First-principles data

* isolated neutral Ni–Tc atom pair, lowest-energy spin-unrestricted solution found: scalar-relativistic MP2 (remark: less sure, as one determinant describes the pair poorly; unlike r2SCAN's) number of unpaired electrons (nα − nβ) at r = 0.9 Å 1, number of unpaired electrons (nα − nβ) at r = 1 Å 1, number of unpaired electrons (nα − nβ) at r = 1.3 Å 1, number of unpaired electrons (nα − nβ) at r = 1.4 Å 1, number of unpaired electrons (nα − nβ) at r = 1.6 Å 3, number of unpaired electrons (nα − nβ) at r = 1.8 Å 3
* slab model of the tetragonal HfO2 (101) surface (P42/nmc, free-standing, 5 cation layers), Miller indices refer to a 3.6 × 3.6 × 5.2 Å cell, 1 O per 45 Å² cell on each surface replaced by 2 F each: r2SCAN+rVV10 (remark: not checked against measurements; it may have no barrier to the lower form; only metastable) average bond length of 4-fold coordinated surface O 2.20 Å, average Bader charge of 4-fold coordinated surface O -1.34 e
* protonolysis reaction ZrF4(g) + HCl(g) → ZrClF3(g) + HF(g): r2SCAN-D4//ωB97X-D3(BJ) (remark: the same calculation in ωB97M-V missed its lab check on activation energies; the saddle lies below the separated products) H(TS) − H(separated reactants) at 298 K on the singlet (S = 0) surface -0.7 kJ mol⁻¹
* tetragonal (P42/nmc) HfO2 with Y on 6.25% of the cation sites and compensating vacancies on 1.56% of the O sites, clamped to the polar phase's (111) plane at 0% biaxial strain, in its own lowest orientation, one quasi-random Hf30Y2O63 cell: r2SCAN+rVV10 (remark: the tetragonal cell is distorted, and is tetragonal only on average) density ρ 10.212 g cm⁻³, effective polar optical phonon frequency 193 cm⁻¹
* S substituting for Al at the Σ5 (310)[001] symmetric tilt grain boundary in CsCl-type RuAl, one solute atom per 0.84 nm²: RPBE (remark: not checked against measurements) effect of solute on work of separation, per solute atom, Rice-Wang (positive = cohesion-enhancing, negative = embrittling), ground-state solute site on either fracture surface -1.00 eV
* hafnium-doped wurtzite Al0.67Sc0.33N (12.5% of the cation sites) with 4.17% compensating cation vacancies, zero external stress, random alloy modelled by one Al24Sc16Hf6N48 SQS: GGA-PBEsol (remark: the same calculation in r2SCAN+rVV10 missed its lab check) basal-plane high-frequency permittivity ε∞,11, 3 ∥ c 5.86, εzz^∞ (z ∥ c) 6.41
* clean W(110), reaction HfCp(NMe2)3 → C11H22HfN3* + H* (by C-H scission; HfCp(NMe2)3 = (cyclopentadienyl)tris(dimethylamido)hafnium) at a full inhibitor layer of hexanethiol (bound by HexSH → C6H13S* + ½ H2; 6.1 per nm²), less one molecule per cell,, A = 1.48 nm², P = 10 Pa: transition-state theory on optB88-vdW//r2SCAN+rVV10 (remark: not checked against measurements; from a constrained structure, not a true saddle; the inhibitors move aside, over an unknown barrier; the reference layer relaxed to a lower form; with estimated vibrations) Arrhenius activation energy of the reaction from the adsorbed state at 250 °C 6.05 eV, log10 of the forward rate constant from the adsorbed state (s⁻¹) at 250 °C -50.1, log10 of the reaction probability at 250 °C -60.3
* B19 AuCd (Pmma), r2SCAN structure, axes b < a < c: LAK ballistic conductance per unit area across the (111) plane 0.796 ×10¹⁵ S/m²